Simulation summary

We ran DFT (r2SCAN) on Rb2MnF5 in P4/mmm and found that its calculated highest occupied to lowest unoccupied eigenvalue gap is 1.650 eV.

When neutral Ga on the In site (next to 2 P and 2 Sb) in In2Ga3P2Sb3 in Cm (simulation box of 30 atoms) is calculated with DFT (LDA), the calculated highest occupied to lowest unoccupied eigenvalue gap is 0.032 eV.

We ran hybrid DFT (HSE06) on Re substituting for Hg in zinc-blende HgSe in F-43m (1 in 16) (remark: doubtful: the moment doesn't fit the electron count, so bands are partly filled on this k-mesh) and found that its calculated highest occupied to lowest unoccupied eigenvalue gap is 0.000 eV, its total spin magnetic moment of the cell is 0.750 μB and its maximum site-projected spin moment is 0.225 μB.

When Cs2SnCl4Br2 in I4/mmm is calculated with hybrid DFT (HSE06), the calculated highest occupied to lowest unoccupied eigenvalue gap is 3.284 eV.

We ran mBEEF on a neutral native As interstitial in Ga6Al2N3As5 in P1 (simulation box of 32 atoms) and found that its calculated highest occupied to lowest unoccupied eigenvalue gap is 0.000 eV.

When Sb at the Zn position in BeZn3Se4 in P-43m (1-in-12 replacement) is calculated with DD-r²SCANH, the calculated highest occupied to lowest unoccupied eigenvalue gap is 1.521 eV, the total spin magnetic moment of the cell is 1 μB and the maximum site-projected spin moment is 0.344 μB.

When the neutral O vacancy (3-fold site) in ZrVO4 in P2/c (simulation box of 24 atoms) is calculated with hybrid DFT (HSE06), the calculated highest occupied to lowest unoccupied eigenvalue gap is 2.110 eV, the total spin magnetic moment of the cell is 6 μB and the maximum site-projected spin moment is 1.857 μB.

When Be substituting for Cu in chalcopyrite CuInS2 in I-42d (1 in 8) is calculated with DFT (LDA), the calculated highest occupied to lowest unoccupied eigenvalue gap is 0.000 eV.

We ran DFT (PBEsol) on neutral Zn on the Hg site (site 1 of 2) in CdHgZnTe3 in P3m1 (simulation box of 36 atoms) and found that its calculated highest occupied to lowest unoccupied eigenvalue gap is 0.146 eV.

When Bi at the Ge position (site 1 of 2) in YGe2NbO8 in I-4m2 (1-in-6 replacement) is calculated with DFT (LDA), the calculated highest occupied to lowest unoccupied eigenvalue gap is 0.000 eV.

When Cd3InAlO6 in R3m is calculated with DFT (PBEsol), the calculated highest occupied to lowest unoccupied eigenvalue gap is 0.123 eV.

We ran r²SCAN0 on N at the O position (site 6 of 12) in γ-copper molybdate (1-in-24 replacement) and found that its calculated highest occupied to lowest unoccupied eigenvalue gap is 1.828 eV, its total spin magnetic moment of the cell is 5 μB and its maximum site-projected spin moment is 0.816 μB.

When Ge at the Sb position (site 3 of 3) in Sb2Se in P-3m1 (1-in-24 replacement) is calculated with HSE06+D3(BJ), the calculated highest occupied to lowest unoccupied eigenvalue gap is 0.000 eV.

We ran DFT (r2SCAN) on Ga substituting for Pb (next to 4 Se and 2 Te) in Pb3SnSe3Te in Amm2 (1 in 12) and found that its calculated highest occupied to lowest unoccupied eigenvalue gap is 0.000 eV.

We ran DSH on a neutral Cu vacancy in Ba2CuF6 in Cmce (36-atom cell) and found that its calculated highest occupied to lowest unoccupied eigenvalue gap is 4.548 eV, its total spin magnetic moment of the cell is 3 μB and its maximum site-projected spin moment is 1.523 μB.

We ran DFT (PBEsol) on Bi at the Te position (site 1 of 2) in ordered HgS0.4Te0.6 in F222 (1-in-9 replacement) and found that its calculated highest occupied to lowest unoccupied eigenvalue gap is 0.000 eV.